At the HSE06 level, F on O's site next to a vacancy of O in monoclinic HfO2 in P21/c (on the O site with 4 Hf neighbours at a mean 2.20 Å and the O site with 3 Hf neighbours at a mean 2.08 Å, net spin 1 μB at charge +2 and 0 μB at charge +1, in a metastable form at charge +2) (remark: the pair isn't bound at some charges) shows a mass-weighted structural difference ΔQ = (Σ mi ΔR_i²)^½ between charge states +2 and +1 of 2.92 amu^½ Å and a largest atom displacement on changing charge state, +2/+1 of 0.10 angstrom.
At the DD-r2SCAN level, an Au substitutional on Si in α-quartz silicon dioxide in No. 154 (net spin 1 μB at charge 0 and 0 μB at charge -1) shows a mass-weighted structural difference ΔQ = (Σ mi ΔR_i²)^½ between charge states 0 and -1 of 3.42 amu^½ Å and a largest atom displacement on changing charge state, 0/-1 of 0.35 angstrom.